First-principles data

formula  space group  functional  remark  result
Be2Hg2S3Se  Pm  r2SCAN  -  direction-averaged optical dielectric constant 6.910; orientationally averaged refractive index in the long-wavelength limit 2.629
Rb2ZnF6  Fm-3m  PET-MAD-S 1.6 (machine-learned potential)  -  ΔEf -2.21 eV atom⁻¹
Sr4SnTe5  R-3m  PBEsol  -  min. optical phonon freq. at Γ (imag. as negative) 38.00 1/cm
AgAlCl4  I-4  PET-OMAD-S+D3(BJ) (machine-learned potential)  doubtful: it relaxed to a cell whose proportions differ from the given one's by over 8%  K0 14 GPa